DFT results

When 121Sb Mössbauer spectroscopy of trigonal CrSbPoO6 in #163 is calculated with r2SCAN meta-GGA, the isomer shift against InSb (Sb) is 7.65 mm/s, the quadrupole coupling (Sb) is -1.75 mm/s, the field gradient Vzz (Sb) is 3.98 ×10²¹ V/m² and the field gradient's asymmetry (Sb) is 0.01. We ran r2SCAN+rVV10 on 121Sb Mössbauer spectroscopy of monoclinic AgSbBr4 in #15 and found that its isomer shift against InSb (Sb) is -8.49 mm/s, its quadrupole coupling (Sb) is 3.58 mm/s, its field gradient Vzz (Sb) is -8.16 ×10²¹ V/m² and its field gradient's asymmetry (Sb) is 0.82. We ran r2SCAN meta-GGA on the 121Sb Mössbauer spectrum of Pd2SbTe in P-6m2 and found that its isomer shift against InSb (Sb) is -1.61 mm/s, its quadrupole coupling (Sb) is -4.51 mm/s, its field gradient Vzz (Sb) is 10.3 ×10²¹ V/m² and its field gradient's asymmetry (Sb) is 0.00. We ran r2SCAN meta-GGA on 121Sb Mössbauer spectroscopy of tetragonal Pt8Mg2Sb in #123 and found that its isomer shift against InSb (Sb) is 2.20 mm/s, its quadrupole coupling (Sb) is 0.58 mm/s, its field gradient Vzz (Sb) is -1.33 ×10²¹ V/m² and its field gradient's asymmetry (Sb) is 0.00.